First-principles data

polar orthorhombic ZrO2, Hf_Zr by DD-RSH-CAM (remark: this charge state isn't settled) -> minimum Hf–O interatomic distance in charge state +2 2.00 Å, off-center displacement of Hf (charge state +2) 0.30 Å